With DFT-r2SCAN, we obtain for Cs2HgGeSe4 [No. 82] (remark: without LO-TO splitting) an ω_max(Γ) of 261 cm⁻¹.